crystal; case; method; remark; result
reaction SiH3Cl* → SiH2Cl* + H* on Si-terminated PtSi(011) (axes b < a < c) precovered with 5.1 F per nm²; A = 1.58 nm²; RPBE//rev-vdW-DF2; "any barrier to entering the layer is left out; the top lies below the separated reactants or products"; energy of the transition state relative to the gas-phase reactant 0.93 eV
α-quartz SiO2(0001) with 9.7 geminal silanols per nm²; "surface O atom (bonded to H and Si, and to Si of the adsorbate; donating an H bond to O; 0.1 Å above the adsorbate-free surface's top heavy atom) beside intact adsorbed SiCl2, coverage 0.70 per nm²"; r2SCAN ΔSCF on r2SCAN+rVV10 geometries; its lab check passed, but had no case like this; "core-level O 1s binding energy (from the vacuum level of the adsorbate-free surface, calibrated to one measured line) 539.17 eV; core-level O 1s binding-energy shift (relative to the substrate's own line) 1.16 eV; initial-state part of the O 1s shift (relative to the substrate's own line) 1.31 eV; final-state (screening) part of the O 1s shift (relative to the substrate's own line) -0.15 eV"
isolated slab with 6 metal-atom layers built from bulk antipolar Pbca ZrO2 in the (001) orientation; Miller indices referred to a 10.1 × 5.3 × 5.1 Å cell, 2 H2O adsorbed per 53 Å² surface cell on each side; one-shot HSE06 on r2SCAN+rVV10 orbitals and geometries; "the same calculation in r2SCAN+rVV10 missed its lab check; the bare film is only metastable"; energy change from the bare film (per H2O taken up, negative if favorable) -2.056 eV
H2 adsorbed on Al-terminated Al3Ti(110) precovered with 8.6 CH3 per nm²; 1.4 nm² cell; rev-vdW-DF2; "the layer has a lower arrangement that the search missed; the layer is metastable"; "net Bader charge on the adsorbate 0.00 e; work function change on adsorption -0.01 eV; highest harmonic wavenumber of the adsorbate 4281 cm-1"